Computed values

| compound | case | functional | remark | result |
|---|---|---|---|---|
| In_Al near the a-Al2O3/a-InGa3Zn2O8 interface | d = 2.3 Å from interface 2 into a-Al2O3, local coordination 4 × O | HISS | one site in one model; involves a charge at which the stack's own anions bond to each other; the same calculation in HSE06 missed its lab check | (+2/0) charge transition level above the a-InGa3Zn2O8 VBM 1.72 eV |
| O interstitial near the amorphous HfO2/amorphous InGa3Zn2O8 interface | 6.3 Å into the amorphous InGa3Zn2O8 from interface 1, bonded to 1 Ga + 1 O at charge +1, bonded to 1 Ga + 1 In + 2 Zn at charge -2 | HSE06 | one site in one model; this method missed its lab check | (+1/0) charge transition level above the a-InGa3Zn2O8 VBM 1.28 eV; thermodynamic transition level (+1/0), energy below the conduction band minimum of amorphous InGa3Zn2O8 1.58 eV; (+1/0) charge transition level above the a-HfO2 VBM 0.91 eV; thermodynamic transition level (+1/0), energy below the conduction band minimum of amorphous HfO2 4.65 eV |